DFT results

r2SCAN+D3(BJ) predicts that a 2D sheet of monoclinic ThTe$_2$I$_2$ (C2/m, No. 12) (layer count 1) has a cleavage energy of 0.22 J m⁻².

r2SCAN+rVV10 predicts that a 2D sheet of CdI2-type hafnium diselenide (2 layers thick) has a cleavage energy of 0.31 J m⁻².

rev-vdW-DF2 gives a 2D sheet of α-germanium monoselenide (3 layers thick) a cleavage energy of 0.50 J m⁻².

optB88-vdW gives a 2D sheet of rhombohedral Sb$_2$Se$_2$Te (R3m, No. 160) (2 layers thick) (remark: doubtful: it includes the strain energy of another functional's geometry) a cleavage energy of 0.39 J m⁻².

r2SCAN+rVV10 gives a 2D sheet of rhombohedral boron trioxide (R$\bar{3}$c, No. 167) (2 layers thick) a cleavage energy of 0.34 J m⁻².

MACE-MPA-0+D3(BJ) (machine-learned potential) predicts that a sheet of Bi4InSbTe9 (Cm) (1 layer) has a cleavage energy of 0.49 J m⁻².

PBE+D3(BJ) predicts that a free-standing 2D crystal of AgInCl₄ (C2/m) (thickness 1 layer) has a cleavage energy of 0.20 J m⁻².

r2SCAN+rVV10 predicts that a 2D sheet of orthorhombic zirconium diiodide (Pmn2$_1$, No. 31) (2 layers thick) has a cleavage energy of 0.24 J m⁻².

rVV10 gives a 2D sheet of monoclinic zinc tungstate (C2/c, No. 15) (layer count 1) a cleavage energy of 0.43 J m⁻².

MACE-MPA-0+D3(BJ) (machine-learned potential) predicts that a sheet of BiSbSe3 (R3m) (3 layers) has a cleavage energy of 0.36 J m⁻².

DFT-LDA gives a sheet of monoclinic GeAs (C2/m) (2 layers) (remark: doubtful) a cleavage energy of 0.45 J m⁻².

PBE+D3(BJ) predicts that a 2D sheet of trigonal IrAsI (P3m1, No. 156) (3 layers thick) has a cleavage energy of 0.83 J m⁻².

r2SCAN+D3(BJ) predicts that a 2D sheet of monoclinic ordered BiSbSe$_{0.5}$Te$_{2.5}$ (C2/m, No. 12) (layer count 1) has a cleavage energy of 0.30 J m⁻².

r2SCAN+rVV10 gives a sheet of C (Fmmm) (2 layers) a cleavage energy of 0.39 J m⁻².

PET-OMAD-S+D3(BJ) (machine-learned potential) predicts that a 2D sheet of rhombohedral cadmium(II) chloride (R$\bar{3}$m, No. 166) (3 layers thick) has a cleavage energy of 0.29 J m⁻².

DFT-LDA gives a 2D sheet of hexagonal gallium(II) sulfide (P6$_3$mc, No. 186) (2 layers thick) a cleavage energy of 0.14 J m⁻².